First-principles data

r2SCAN meta-GGA run on BaCu2Ga in R-3m (remark: without LO-TO splitting) finished: highest optical phonon frequency at Γ = 216 1/cm
r2SCAN meta-GGA run on hexagonal ScZnSn in #194 finished: electron-phonon interaction constant λ_el-ph = 0.12, relative contribution of the three lowest phonon branches to λ = 13 %, superconducting transition temperature = 0.00 K, anisotropic T_c = 0.00 K, phonon-enhanced Sommerfeld coefficient = 1.4 mJ/(K² mol of formula units), D(E_F) including both spins = 0.17 per eV per atom
r2SCAN+rVV10 and r2SCAN run on monoclinic RbGaS2 in #15 finished: electron Fröhlich coupling constant = 1.73, stabilisation energy of the electron polaron = 43 meV, electron polaron mass = 0.43 m_e, Fröhlich electron-phonon coupling parameter for holes = 4.13, binding energy of the hole polaron = 108 meV, mean energy of the longitudinal polar phonons = 24 meV
r2SCAN meta-GGA run on tetragonal BaIrGe3 in #107 finished: electron-phonon resistivity at 300 K = 29.0 μΩ·cm
r2SCAN with spin–orbit coupling run on cubic PrPt2 in #227, holes (remark: The undoped crystal's own electrons and holes change the coefficient by 10 μV/K or more up to 10²¹ per cm³ at 300 K, up to 10²¹ at 600 K and up to 10²¹ at 900 K, and the second set's often at heavier doping and lower temperature too. Those values hang on the overlap, and on giving electrons and holes the same relaxation time) finished: max. power factor/τ (T = 300 K) = 8.1 ×10¹⁰ W/(m K² s), max. power factor/τ (T = 600 K) = 23 ×10¹⁰ W/(m K² s), max. power factor/τ (T = 900 K) = 31 ×10¹⁰ W/(m K² s)
HSE06 with spin–orbit coupling run on tetragonal La2Zr2O5S2 in #139, electrons finished: absolute Seebeck coefficient S(T = 300 K) at doping level N = 1e+18 cm⁻³ = -473 uV/K, absolute Seebeck coefficient S(T = 300 K) at doping level N = 1e+19 cm⁻³ = -275 uV/K, absolute Seebeck coefficient S(T = 300 K) at doping level N = 1e+20 cm⁻³ = -88 uV/K, absolute Seebeck coefficient S(T = 300 K) at doping level N = 1e+21 cm⁻³ = -32 uV/K
r2SCAN meta-GGA run on orthorhombic Y3CrS6 in #58 finished: √⟨u²⟩ per Cartesian component for Y at 0 K = 0.039 Å, √⟨u²⟩ per Cartesian component for Cr at 0 K = 0.042 Å, √⟨u²⟩ per Cartesian component for S at 0 K = 0.049 Å
r2SCAN meta-GGA run on hexagonal Mg2PtSi in #194 finished: relative increase in electrical resistivity with temperature at 300 K = 0.38 % per K, electrical resistivity at 77 K = 1.9 μΩ·cm, 8 nm wire resistivity at 300 K along the best of three axes = 22 μΩ·cm, current-weighted electron mean free path at 300 K = 16 nm, Drude relaxation time at 300 K = 18 fs, electronic thermal conductivity κ_e at 300 K estimated using the Wiedemann-Franz law = 58 W m-1 K-1